Simulation summary

We ran HSE on Cu2AlGaS4 in No. 164 and found that its computed max. energy gap near EF is 1.927 eV and its computed energy gap between occupied and unoccupied states is 1.927 eV.